| compound | system | method | remark | result |
|---|---|---|---|---|
| surface reaction CH₃N(CH₃)CHCH₂_ads → CH₃N(CH₃)CCH₂_ads + H_ads on NiAl(110), Al/Ni termination | - | r²SCAN+rVV10//rev-vdW-DF2 | the same calculation in rev-vdW-DF2 missed its lab check | transition-state energy relative to the adsorbed reactant 1.01 eV; apparent activation energy relative to the gas-phase reactant -0.16 eV |
| loss of one H atom from adsorbed CH₃CH₂C(O)CHCHCCHCH to the Mo(110) surface, leaving CH₃CH₂C(O)CCHCCHCH* and H* | - | optB88-vdW//rev-vdW-DF2 | the same calculation in rev-vdW-DF2 missed its lab check | transition-state energy relative to the adsorbed reactant 0.36 eV |
| cyclo[CH₂CH₂CH₂CH₂CH₂]* → cyclo[CH₂CH₂CH₂CH₂CH]* + H* on C54-type TiSi₂(111) with Si termination | - | RPBE//rev-vdW-DF2 | the reactant is unbound in this method, so this means little | transition-state energy relative to the adsorbed reactant 1.75 eV |
| the reaction CH3C(C)CHC(C)CH3* → CH3C(C)CH* + CH3CC* on Ru(0001) precovered with 9.8 O per nm² | 1.02 nm² cell | RPBE//rev-vdW-DF2 | the barrier may be too high, as the path starts above the reactants' lowest state | transition-state energy relative to the adsorbed reactant 2.98 eV; ETS − E(separately adsorbed products) 1.51 eV; coverage-induced shift of the transition-state energy from its clean-surface value, both relative to the gas phase 2.88 eV |
| loss of one H atom from adsorbed AlHCl to the Cu(111) surface, leaving AlCl* and H* | - | optB88-vdW//rev-vdW-DF2 | the same calculation in rev-vdW-DF2 missed its lab check | transition-state energy relative to the adsorbed reactant 0.06 eV |
| loss of one O atom from adsorbed CCHCCHCHCHCO to the Rh(111) surface, leaving CCHCHCHCCHC* and O* | - | optB88-vdW//rev-vdW-DF2 | the same calculation in rev-vdW-DF2 missed its lab check | transition-state energy relative to the adsorbed reactant 1.58 eV |
| the reaction Ni(CH2CHCH2)(Cp)* → Ni(CH2CHCH2)* + (Cp)* on Ni/Si-terminated NiSi(010) (axes b < a < c) | - | rev-vdW-DF2 | this method missed its lab check; the path may rise further; only an estimate, as no saddle converged | transition-state energy relative to the adsorbed reactant 0.09 eV; apparent activation energy relative to the gas-phase reactant -2.05 eV |
| cyclo[CH(SiCl)CHCHCHCH](a) → cyclo[CH(Si)CHCHCHCH](a) + Cl(a) step on a CoSi₂(111) slab with Si termination | - | RPBE//rev-vdW-DF2 | - | transition-state energy relative to the adsorbed reactant 0.49 eV |
| the reaction CHC* → CH* + C* on Al-terminated Al3Ta(110) | - | RPBE//rev-vdW-DF2 | the saddle has no imaginary mode on a rigid slab | transition-state energy relative to the adsorbed reactant 1.28 eV |
| MoI* dissociation into Mo* and I* on the Si-terminated (10-11) surface of hexagonal MoSi₂ | - | rev-vdW-DF2 | this method missed its lab check; the surface itself rearranges; the saddle is mainly another motion than the bond's breaking | transition-state energy relative to the adsorbed reactant 1.04 eV |
| dissociation of adsorbed SiHN(CH₃)₂ into adsorbed N(CH₃)₂ and SiH on Si-terminated ZrSi₂(021) (lattice parameters c < a < b) | - | RPBE//rev-vdW-DF2 | - | transition-state energy relative to the adsorbed reactant 0.63 eV |
| O₂ dissociation (O₂* → 2 O*) on Ir(111) with 1.9 preadsorbed CH₂CHCH₂ per nm² | A = 1.03 nm² | optB88-vdW//rev-vdW-DF2 | the same calculation in rev-vdW-DF2 missed its lab check on clean surfaces' barriers | transition-state energy relative to the adsorbed reactant 0.06 eV; ETS − E(separately adsorbed products) 2.26 eV; coverage-induced shift of the transition-state energy from its clean-surface value, both relative to the gas phase -0.21 eV |